When monoclinic ZnGa2GeN4 (Pc) is calculated with r2SCAN, the ΔEf is -0.49 eV atom⁻¹.
We ran Boltzmann equation in r2SCAN, with Ca's mass set to 87.6 on tetragonal SrCaCo2N2 (P4/mmm) (temperature: 300, mass of: Ca, mass: 87.6) (remark: without scattering by spins) and found that its directionally averaged κL at room temperature from the r2SCAN phonon BTE with one element's mass altered is 26.43 W/m-K, its lattice thermal conductivity along the most conductive direction at room temperature (BTE, r2SCAN, atomic mass of one element changed) is 59.97 W/m-K, its lattice thermal conductivity along the least conductive direction at room temperature (BTE, r2SCAN, one element's atomic mass modified) is 9.66 W/m-K, its ratio of maximum to minimum directional lattice thermal conductivity at room temperature from the Boltzmann transport equation with r2SCAN and an altered atomic mass for one element is 6.21, its mean phonon thermal conductivity of the isotopically pure crystal at room temperature from the Boltzmann transport equation in r2SCAN, with the mass of one element altered is 26.99 W/m-K and its lattice thermal conductivity along the a axis at room temperature from the Boltzmann transport equation in r2SCAN with the atomic mass of one element changed is 9.66 W/m-K.
When zinc-blende CdTe (temperature: 300) is calculated with PBEsol, the c-axis lattice thermal conductivity at room temperature (BTE, PBEsol) is 6.02 W/m-K. In experiments on CdTe (F-43m), the thermal conductivity is 5.85 W/(m K) (sphalerite, 300 K).
We ran r2SCAN on tetragonal SrCu2P2 (I4/mmm) and found that its volume is 16.6 A^3/atom.
We ran HSE06 on rhombohedral Ba2Ca2Zn3As3F5 (R-3m) and found that its double refraction at 193 nm calculated from HSE06 hybrid-functional bands is 0.283 and its n(193 nm, HSE06) is 1.41.
When the (0001) hexagonal Ba2Sr3P3H surface (P63cm) is calculated with r2SCAN (remark: perhaps lowered by a distortion), the surface energy is 0.55 J/m2.
When rhombohedral Pr4BiPdTe3 (R3m) is calculated with r2SCAN+rVV10, the width of the hyperbolic energy window is 0.00 eV, the C*ab is 5, the CIE L* is 60, the CIELAB red–green component is -3, the b* value is -3 and the minimum plasma energy over polarizations is 4.14 eV.
When monoclinic TlBaMg3V3O12 (C2/c) is calculated with Boltzmann equation in the hybrid HSE06, the wave-like tunneling fraction of κL at room temperature from the Boltzmann transport equation with HSE06 is 59.54 %, the lattice thermal conductivity anisotropy ratio κ_max/κ_min at room temperature (BTE, HSE06) is 1.47, the lowest principal lattice thermal conductivity (LTC) at room temperature from an HSE06 phonon BTE calculation is 0.89 W/m-K, the mean relative phonon linewidth at room temperature (HSE06) is 7.3 % and the orientationally averaged κph at room temperature from the BTE with HSE06 force constants is 1.06 W/m-K.
We ran r2SCAN+rVV10 on orthorhombic Sc3SbTe2 (Cmcm) and found that its theoretical density is 5.55 g cm⁻³, its E_compound − E_competing phases is -6 meV atom⁻¹, its atomization energy per atom is 4.73 eV atom⁻¹ and its D(EF) is 0.49 per eV per atom.
When InGa3N4 (Pmn21) is calculated with r2SCAN, the ΔEf is -0.50 eV atom⁻¹.
When MgGeAs2 (I-42d) is calculated with r2SCAN, the calculated band gap Eg is 1.18 eV.
When 2H-NbSe2 (P63/mmc) is calculated with r2SCAN (remark: the magnetic order is undecided), the largest atom-resolved magnetic moment is 0.56 Bohr magnetons, the spontaneous magnetization is 0.15 T, the magnitude of the spin polarization at the Fermi level is 64 % and the energy by which FM order is favored over the best competing order is 1 meV per magnetic atom.